DFT results

RPBE ΔSCF on r²SCAN+rVV10 geometries predicts that a surface Ir atom (bonded to 9 Ir, and to S of the adsorbate; 1.1 Å below the adsorbate-free surface's top heavy atom) beside reacted SF4 (split into F2OS (with O from the slab, on Ir) and 2 × F (on Ir)) on Ir(111), with a quarter layer of O in fcc hollows (2×2) (coverage 0.98 per nm²) (remark: its lab check passed, but had no case like this; other products may be lower) has a BE(Ir 4f7/2) relative to the Fermi edge with single-line experimental calibration of 60.81 eV and an Ir 4f7/2 relative binding energy (substrate line set to zero) of 0.00 eV.